DFT results

| Formula | Symmetry | System | Theory | Remark | Result |
|---|---|---|---|---|---|
| amorphous oxide of Ga and Zn in the atomic ratio 1:2 | - | Zn atom (bonded to 3 O; to 4 O without the defect; 2.37 Å from the defect) at an O vacancy (charge +2; the missing O was bonded to 1 Ga and 3 Zn; nearest metals Ga at 2.1 Å, Zn at 2.4 Å, Zn at 2.4 Å, Zn at 2.6 Å and Zn at 3.3 Å) | LAK on r2SCAN geometries | such values missed their lab check; a learned potential made the glass; includes a lasting rearrangement of the glass | ⁶⁷Zn quadrupole coupling C_Q (eQV_zz/h) 60.3 MHz |
| clean W(110) single-crystal surface | - | ordered monolayer of the thiol C11H25NS (R-SH → RS* + ½ H2, R = 11-aminoundecyl), areal density 4.04 nm⁻², 2-molecule supercell | rev-vdW-DF2 | this kind of calculation missed its lab check; such changes were mostly too negative | work-function modification Δϕ due to the coating -2.53 eV |
| rhombohedral YOF | R-3m | Co on Y's site | HSE06 | this method missed its lab check on levels | PL band width W(300 K) for electron capture by the 0 state 0.81 eV |
| AlN(10-10) surface with every topmost Al capped by one NH₂ and every topmost N by one H | - | Cl atom (bonded to Zr; one of 4 alike) of intact adsorbed ZrCl4, surface coverage 1.08 nm⁻² | r2SCAN ΔSCF on r2SCAN+rVV10 geometries | not checked against measurements | Cl 2p3/2 XPS chemical shift referenced to the Cl atom bonded to Zr in the free ZrCl₄ molecule -3.51 eV; initial-state contribution to the Cl 2p3/2 core-level shift relative to Cl bonded to Zr in gas-phase ZrCl₄ -2.51 eV; final-state contribution to the Cl 2p3/2 core-level shift relative to Cl bonded to Zr in gas-phase ZrCl₄ -1.00 eV |
| Si(SiH₃)(SnH₃)(OH)-H + HF₂⁻ (aqueous Si-H cleavage, SiGeSn cluster model) | - | with 3 extra explicit water molecules and 1 M etchant, via an associative route | B3LYP-D4/C-PCM | this method missed its lab check | Gibbs energy change at 25 °C on going from the structure at the foot of the ωB97M-V barrier to the one at its top 71.6 kJ mol⁻¹ |
| surface reaction Rh(CH₂CHCH₂)₃_ads → Rh(CH₂CHCH₂)₂(CH₂CHCH)_ads + H_ads on Rh(111) with 7.6 × 10¹⁴ cm⁻² of preadsorbed CO | - | 1.57 nm² of surface per periodic cell | RPBE//rev-vdW-DF2 | the clean surface's value is doubtful | transition-state energy relative to that on the clean surface, both referenced to the gas phase -0.13 eV |
| tetragonal lead titanate | P4mm | substitutional manganese on the titanium site (Mn_Ti), using elemental reference phases for the atomic chemical potentials | HSE06 | a hybrid suits this metal reservoir poorly; not checked against measurements | formation energy with the Fermi level at midgap 4.21 eV; thermodynamically stable charge state at E_F = E_VBM + E_g/2 -2 e; ΔE_f(q = 0) with the Fermi energy at the VBM 4.88 eV; ΔE_f(q = -1) with the Fermi energy at the VBM 5.84 eV; ΔE_f(q = -2) with the Fermi energy at the VBM 7.33 eV; ΔE_f(q = -3) with the Fermi energy at the VBM 10.24 eV |
| ZnF₂ surface with (101) orientation | - | reaction Zn(CH3)2* → Zn vacancy + Zn(CH3)2(g) at a top Zn atom (originally bonded to 5 F), simulation cell with a 1.32 nm² cross-section parallel to the surface | HSE06-D3(BJ)//r2SCAN+rVV10 | not checked against measurements; a state may be metastable | E_des of the etch product 1.14 eV |
| Ge–O bond cleavage in Ge(SiH₃)₃-OH (a cluster model of SiGe) by F⁻ in aqueous solution | - | with 3 extra explicit water molecules and 1 M etchant, via an associative route | ωB97M-V/SMD//B3LYP-D4 | this method missed its lab check; no saddle was found, so a constrained structure stands in for it | electronic energy change from the separated reactants to the first transition state (forming the Ge-F bond) -7.3 kJ mol⁻¹ |
| diniobium nitride | P-31m | substitutional manganese on the niobium site (Mn_Nb), element-rich limits at μ_i = μ_i(pure element) or where a vacancy formation energy reaches zero, other compounds neglected | r2SCAN | not checked against measurements | solution energy of Mn under Nb-rich conditions, relative to bulk Mn 1.30 eV; solution energy of Mn under N-rich conditions, relative to bulk Mn -0.28 eV |
| hexafluoroacetylacetone (enol) adsorbed on GaN(0001), with NH2 on three in four of the top Ga atoms and NH3 on the rest | - | coverage 0.95 × 10¹⁴ cm⁻², molecular state | r2SCAN+rVV10 | the slab has an unscreened polarization field; at best metastable, as a reacted form is lower in r2SCAN+rVV10 | net atoms-in-molecules (Bader) charge on the adsorbate -0.07 e; VL shift upon adsorption 0.17 eV |
| fluorinated α-Al₂O₃(0001), θ(F) = 10.2 nm⁻² | - | reaction Al(THF)2* + 3 F* → Al vacancy + AlF3(THF)2(g) at a top Al atom (originally bonded to 3 F and 3 O), reconstructed surface, 1.37 nm² cell | RPBE//r2SCAN+rVV10 | not checked against measurements; a state may be metastable; the surface has many rebuilt forms, and lower ones may exist | E_des of the etch product 1.70 eV |
| 4H-SiC | P63mc | Cl on C's site next to P on C's site, 4H polytype, charge -1, spin 1/2, on the hexagonal site of C and the quasi-cubic site of C, about C1 symmetry | PBEsol on HSE06 geometries | probably depends on the cell's size | N↑ − N↓ summed over all C atoms 0.30 electrons; N↑ − N↓ summed over all Cl atoms 0.02 electrons; N↑ − N↓ summed over all P atoms 0.00 electrons; N↑ − N↓ summed over all Si atoms 0.68 electrons |
| Si on Ga's site near the interface of Si3N4 on the polar faces of Al0.25Ga0.75N | - | 1.5 Å into the Al0.25Ga0.75N from interface 2, the N face, (000-1), of Al0.25Ga0.75N against Si3N4, at a site bonded to 4 N | HISS | one site in one model; shallow levels aren't counted | thermodynamically stable charge state for all Fermi levels in the Al₀.₂₅Ga₀.₇₅N gap 1 e |
| Fe substituting for Mo next to O substituting for S in free-standing single-layer 2H-MoS₂ | - | - | dielectric-dependent range-separated hybrid r2SCAN | a charge is only barely stable | equilibrium charge state at midgap 0.00 e; q_max (stable charge states) 1 e; stable charge state, min. -2 e |
| cubic tantalum carbide | - | substitutional rhenium on the tantalum site (Re_Ta) | PBEsol | not checked against measurements | isotropic elastic dipole (positive for lattice expansion) -4.3 eV |
| amorphous Na₂Si₂O₅ with one added Ir atom | - | total charge +2, E_F halfway between the band edges, sample mean over cells with the metal at each cell's lowest-energy site | r2SCAN+rVV10 on r2SCAN geometries | not checked against measurements; a learned potential made the glass | solution energy relative to bulk Ir 3.41 eV; E_sol vs. isolated Ir atom -4.17 eV |
| first transition state in the aqueous cleavage of the Ge-O bond of Ge(OH)3-OSiH3 (a cluster model of SiGe's oxide) by H3PO4 | - | 2 further explicit waters, etchant at 1 mol/L, associative path; at this point: Ge-O forms | ωB97M-V/SMD//B3LYP-D4 | - | WBI(Ge–O_leaving) 0.71; IAO charge on the central Ge atom 1.77 e; IAO charge on the leaving O -0.99 e; forming-bond Ge–O Wiberg index 0.14 |
| abstraction reaction Si(CH₃)₄ + F → Si(CH₂)(CH₃)₃ + HF in the gas phase | - | - | ωB97X-D3(BJ) | - | length of the newly formed F–H bond in the second product 0.93 Å; Mayer bond order between the newly bonded F and H atoms in the second product 0.97; F Hirshfeld charge (product 2) -0.22 e |
| tantalum trialuminide | I4/mmm | D0₂₂-type, [010] shear on (001), only the resolved shear stress nonzero | r2SCAN | past the first instability in r2SCAN | minimum eigenvalue of the acoustic tensor at 24.5% shear strain 10.2 GPa |
| hafnon (hafnium silicate) | - | substitutional nickel on the hafnium site (Ni_Hf), charge 0, spin 1, about C1 symmetry, nucleus: O with 1 Si at 1.61 Å, 1 Ni at 2.02 Å and 1 Hf at 2.08 Å, 2.02 Å from the atom with the most spin | r2SCAN on HSE06 geometries | in a test radical the isotropic part was over 25% off the all-electron value | a_iso(¹⁷O) -22.1 MHz; ¹⁷O anisotropic hfi parameter (A∥ − a)/2 -6.67 MHz |
| 5-coordinated surface site of GaF₃ (01-12) | - | ligand transfer F* + SiCl4 → Cl* + SiFCl3, which hands Cl to a top Ga atom (originally bonded to 5 F), simulation cell with a 2.01 nm² cross-section parallel to the surface | ωB97M-V//r2SCAN+rVV10 | not checked against measurements | energy of the most strongly bound state found relative to the separated reactants -1.76 eV; reaction energy from the strongest-bound state located to the separated products 0.97 eV |
| slab model of the orthorhombic Pca21 HfO₂ (111) surface (free-standing, 6 cation layers) | - | polar axis c, with 1 × (OH⁻ added on the positive face and H⁺ added on the negative face), doped with 2 N for O and 1 O vacancy per 45 Å² cell, dopants in the outermost cation layer at the polarization's positive face | one-shot HSE06 on r2SCAN+rVV10 orbitals and geometries | the same calculation in r2SCAN+rVV10 missed its lab check; includes a lasting rearrangement of the host; the doped film is only metastable with the dopants in the middle | dopant segregation energy with respect to the film centre (negative if favourable) -1.128 eV per N |
| Br-substituted ZnTe (F-43m, Te-site dopant fraction 6.25%, dopant concentration 1.1×10²¹ cm⁻³) | - | ordered doping with neutral centers, lattice parameters constrained to undoped r2SCAN+rVV10 values, excluding spin-orbit coupling | HSE06 on r2SCAN geometries | not checked against measurements | shift of the lowest split CBM level upon doping -0.330 eV; lowest-sublevel spectral weight of the split conduction band minimum (CBM) 87 %; ΔE_C on doping, 2nd-lowest sublevel of the split edge 0.570 eV; spectral weight carried by the second-lowest level arising from the conduction-band-edge splitting 8 % |